Computed values

1. Pb$_4$SO$_3$ (space group P$\bar{4}$3m): GGA-PBEsol ΔE$_f$ -0.7 eV/atom
2. Pt$_6$Ba$_2$Si (space group C2/m), on the lattice of Ca2Pt6Si: HSE theoretical energy band gap 0.0 eV
3. NiRuW$_2$ (space group P4/mmm): GGA-PBEsol bulk modulus K 310 GPa
4. AgCrHf$_2$ (space group P4/mmm): MACE-MPA-0 (machine-learned potential) minimum optical phonon frequency ω$_{min}$ at the Γ point (imaginary modes negative) 61.22 1/cm
5. Al$_2$GaP$_3$ (space group Cc): HSE shortest bond length from Al to its first coordination sphere 2.366 Å, distance from aluminum to the furthest atom in its first coordination sphere 2.368 Å
6. Ir$_5$Mo (space group Cmmm): PET-OMat-S (machine-learned potential) minimum optical phonon frequency ω$_{min}$ at the Γ point (imaginary modes negative) 96.28 1/cm
7. Sn$_3$In$_3$Ni$_4$ (space group P2/c): GGA-PBEsol mean atomic volume 18 Å³ per atom
8. ZnAu5P (space group P4/mmm): DFT-LDA (remark: doubtful) density of states within about 0.2 eV of the Fermi energy 0.375 states/eV per atom
9. UCs$_2$I$_6$ (space group P$\bar{3}$m1): SOGGA11 (remark: doubtful: it includes the strain energy of another functional's geometry) ΔE$_f$ -0.7 eV/atom
10. SnNbHf$_2$S$_8$ (space group P2/m), +2% uniaxial strain along [001]: HSE06+D3(BJ) density of states within about 0.4 eV of the Fermi energy 0.180 states/eV per atom, strain-induced change in total energy 3.468 meV per atom, uniaxial stress σ (positive in tension) 2.626 GPa
11. CsScSe$_2$O$_8$ (space group P$\bar{3}$m1): r²SCAN ΔE$_f$ -1.7 eV/atom
12. Cu$_2$PdSi (space group I$\bar{4}$m2): r²SCAN volumetric mass density 8.669 g/cm3, average nearest-neighbor distance 2.600 Å, unit-cell parameter a 3.708 Å, c-axis length 7.290 Å, smallest separation between any palladium atom and another atom 2.600 Å
13. InAlTe3 (space group Pm-3m): HSE (remark: doubtful: it includes the strain energy of another functional's geometry) ΔE$_f$ 0.0 eV/atom
14. Ni$_6$HfGe$_6$ (space group P6/mmm), +1.5% biaxial strain in the (0001) plane: GAM density of states within about 0.4 eV of the Fermi energy 0.580 states/eV per atom, strain-induced change in total energy 5.792 meV per atom, mean in-plane stress (negative in compression) 4.887 GPa
15. Ni$_4$PtPd$_2$Fe (space group Pm): GGA-PBEsol (remark: doubtful: it relaxed to a cell whose proportions differ from the given one's by over 8%) ΔE$_f$ 0.0 eV/atom
16. Al$_4$GaN$_5$ (space group I4/m), -1.5% uniaxial strain along [100]: HSE mean atomic volume 8 Å³ per atom
17. AlCu$_4$ (space group P2$_1$3), +1% biaxial strain in the (110) plane: PET-OMAD-S (machine-learned potential) mean atomic volume 12 Å³ per atom
18. CoFeRu$_4$Sc$_6$ (space group P4/mmm), +1% uniaxial strain along [100]: HSE (remark: doubtful: the cell isn't fully relaxed) mean atomic volume 17 Å³ per atom
19. In$_3$NiAg$_{12}$ (space group P4/mmm), +2.4% uniaxial strain along [001]: r²SCAN mean atomic volume 18 Å³ per atom
20. Co$_5$IrMo$_2$ (space group Amm2): MS-PBEl mean atomic volume 12 Å³ per atom
21. CuGeSiP$_3$ (space group Cm), -1.5% biaxial strain in the (100) plane: GGA-PBEsol mean atomic volume 18 Å³ per atom
22. C$_{19}$Cr$_2$Fe$_3$O$_{19}$Sb$_2$ (space group P$\bar{1}$), -3% uniaxial strain along [010]: HSE theoretical energy band gap 2.8 eV
23. Ni$_8$As$_2$P (space group C2/m): AM05 density of states within about 0.4 eV of the Fermi energy 0.575 states/eV per atom
24. GaAlLi$_2$K$_4$P$_4$ (space group I222), at 8 GPa: PET-MAD-S 1.6 (machine-learned potential) mean atomic volume 19 Å³ per atom